Calculated properties

Calculations on La2NiRh3Sb4 (space group P-4m2) with r²SCAN yield an interband ε_2 at 3 eV of 9.8 and an interband ε_2 at 5 eV of 8.0.